First-principles data

Sn3Pt2S10 (P-3m1); r2SCAN+D3(BJ); formation energy: -0.54 eV/atom
IrRhIn4 (P4/mmm); DFT (r2SCAN); formation energy: -0.34 eV/atom